Simulation summary

baddeleyite (zirconia), complex of a Cl substitutional on O and a La substitutional on Zr (Cl_O–La_Zr), charge -1, spin 1/2, on the O site with 3 Zr at a mean 2.09 Å, about C1 symmetry, nucleus: Zr with 7 O at 2.05 to 2.28 Å, 5.57 Å from the atom with the most spin / PBEsol on HSE06 geometries (remark: hardly checked against measurements for such a metal; the orbital term is left out, and may be large; the isotropic part lacks core polarization) / ⁹¹Zr anisotropic hyperfine coupling constant b (A∥ = a + 2b): 0.45 MHz
HZO in No. 7, complex of a C substitutional on O and a Si substitutional on Hf (C_O–Si_Hf), polar orthorhombic phase, Hf and Zr in alternate (001) planes, charge +1, spin 1/2, on the O site with 2 Hf and 1 Zr at a mean 2.11 Å, about C1 symmetry, nucleus: Zr with 7 O at 2.02 to 2.87 Å and 1 C at 2.45 Å, 2.45 Å from the atom with the most spin / r²SCAN on HSE06 geometries (remark: the isotropic part lacks core polarization; in a test radical the isotropic part was over 25% off the all-electron value) / ⁹¹Zr anisotropic hyperfine coupling constant b (A∥ = a + 2b): 0.75 MHz